First-principles data

Calculations on the reaction cyclo[CH(Si)CHCHCHCH]* → (Cp)* + Si* on Si/Ti-terminated Ti5Si3(0001) with rev-vdW-DF2 (remark: this method missed its lab check; the program warned about an electronic state) yield a reaction barrier measured from the adsorbed reactant of 0.05 eV.